Computed values

Formula; Space group; Method; Result
ZnZrY; #63; DFT-r2SCAN; "field gradient Vzz (Y) -3.85 ×10²¹ V/m²; field gradient's asymmetry (Y) 0.97; field gradient Vzz (Zr) 6.68 ×10²¹ V/m²; field gradient's asymmetry (Zr) 0.63; quadrupole coupling size (Zr) 28.4 MHz; highest NQR line (Zr) 8.00 MHz"
C₁₂H₁₂F₈I₂N₂; #14; r²SCAN+rVV10; "field gradient Vzz (N) -7.16 ×10²¹ V/m²; field gradient's asymmetry (N) 0.04; quadrupole coupling size (N) 3.54 MHz; highest NQR line (N) 2.68 MHz; field gradient Vzz (I) 127 ×10²¹ V/m²; field gradient's asymmetry (I) 0.03"
RuNiZrSc; #47; DFT-r2SCAN; "field gradient Vzz (Ru) -5.16 ×10²¹ V/m²; field gradient's asymmetry (Ru) 0.88; quadrupole coupling size (Ru) 57.4 MHz; highest NQR line (Ru) 15.5 MHz"
Cs2MgPu2Se6; C2/m; r²SCAN+rVV10; "field gradient Vzz (Cs) -12.2 ×10²¹ V/m²; field gradient's asymmetry (Cs) 0.01; quadrupole coupling size (Cs) 1.01 MHz; highest NQR line (Cs) 0.217 MHz; field gradient Vzz (Mg) 0.102 ×10²¹ V/m²; field gradient's asymmetry (Mg) 0.86"
trinickel disulfide; #155; DFT-r2SCAN; "field gradient Vzz (Ni) -2.19 ×10²¹ V/m²; field gradient's asymmetry (Ni) 0.87; quadrupole coupling size (Ni) 8.57 MHz; highest NQR line (Ni) 4.79 MHz; field gradient Vzz (S) 0.99 ×10²¹ V/m²; field gradient's asymmetry (S) 0.00"
Sr2Cu15Zn2; R-3m; DFT-r2SCAN; "field gradient Vzz (Sr) 2.93 ×10²¹ V/m²; field gradient's asymmetry (Sr) 0.00; quadrupole coupling size (Sr) 21.6 MHz; highest NQR line (Sr) 3.60 MHz; field gradient Vzz (Zn) 2.71 ×10²¹ V/m²; field gradient's asymmetry (Zn) 0.00"
FeMn₂B₂; #65; DFT-r2SCAN; "field gradient Vzz (B) 0.06 ×10²¹ V/m²; field gradient's asymmetry (B) 0.02; quadrupole coupling size (B) 0.057 MHz; highest NQR line (B) 0.029 MHz"
SrAg2GeSe4; Pmn21; r²SCAN+rVV10; "field gradient Vzz (Ag) -4.62 ×10²¹ V/m²; field gradient's asymmetry (Ag) 0.72; field gradient Vzz (Sr) -4.94 ×10²¹ V/m²; field gradient's asymmetry (Sr) 0.11; quadrupole coupling size (Sr) 36.4 MHz; highest NQR line (Sr) 6.06 MHz"